Computed values

Sc2ZnSb (Amm2) / DFT-PBEsol / bulk modulus: 81 GPa
ordered Nb0.75Ta0.25Mo (P4/mmm, No. 123) / PET-MAD-S 1.6 (machine-learned potential) / bulk modulus: 158 GPa
intermetallic Y3LiCu2 (P4/mmm, No. 123) / hybrid DFT (HSE06) / bulk modulus: 47 GPa
calcium magnesium copper arsenide (Ca3Mg2Cu2As4) (P-3m1, No. 164) / DFT-PBEsol / bulk modulus: 62 GPa
LaRh2Si2C (I4/mmm, No. 139) / MACE-MPA-0 (machine-learned potential) / bulk modulus: 151 GPa
intermetallic NbRh2Hg (I4/mmm, No. 139) / DFT-PBEsol / bulk modulus: 228 GPa
Y3FeNi2 (P4/mmm) / hybrid DFT (HSE06) / bulk modulus: 88 GPa
silver niobium sulfide (Ag3NbS4) (P-43m, No. 215) / DFT-PBEsol / bulk modulus: 30 GPa